Simulation summary

formula  case  method  remark  total spin moment m_s of the cell [μB]
zinc-blende Si0.5Ge0.5  Li replacing Si, 1 in 27  HSE12s  doubtful  3